rev-vdW-DF2 run on Ru(0001) with adsorbed ZrCl4 and no other surface species or termination layer, not dissociated, surface concentration 0.99E14 cm-2 finished: shortest Zr_ads–Ru_surf bond distance = 2.37 angstrom